Calculated properties

DFT (PBEsol) predicts that cubic NaRa2O6I [Fm-3m] (remark: without LO-TO splitting) has a top zone-centre optical mode of 686 1/cm. r²SCAN+D3(BJ) gives tetragonal BaYF5 [P4/mmm] (-2.25% biaxial strain in the (001) plane) (remark: without LO-TO splitting) a top zone-centre optical mode of 442 1/cm. DFT (r2SCAN) predicts that rhombohedral Au2CuAg2Sn [R3m] has an E_f of 0.12 eV per atom. DFT (PBEsol) predicts that trigonal Be2CdZnTe4 [P3m1] has a min. optical phonon freq. at Γ (imag. as negative) of 28.18 1/cm, an average electronic part of the relative permittivity of 8.129 and a long-wavelength refractive index n∞ averaged over polarisation directions of 2.851. TM gives monoclinic Sr4BrCl7 [Pm] a formation energy referenced to the Pnma phases of SrBr2 and SrCl2 of 5.910 meV per atom. DFT (r2SCAN) predicts that Cu3AsSe4 [P-43m] has a mean density of states in a window of roughly ±0.2 eV centred on EF of 0.370 states/eV per atom. OFR2 gives hexagonal CuYSn [P63mc] an average volume per atom of 21.0 Å^3/atom. DFT (LDA) gives tetragonal AgInS2 [P-4m2] (remark: doubtful: the gap is so narrow that the bands may be crossed or inverted) a computed band gap Eg of 0.04 eV. Experimentally, AgInS2 (phase not stated) has a band gap of 1.9 eV.